Calculated properties

half-Heusler MgPdSb [F-43m], (110) surface, 19.9 Å film by r²SCAN => E_surf 0.95 J m⁻²
Cs2TiF6 [Fm-3m], (110) surface, 12.7 Å film by MS-PBEl (remark: doubtful: it includes the strain energy of another functional's geometry) => E_surf 0.10 J m⁻²